We ran HSE06 on a substitutional Au impurity at the Pd site (Au_Pd) in Ge3PdSr in I4mm (1 in 5) and found that its density of states within about 0.4 eV of the Fermi energy is 0.275 states/eV per atom.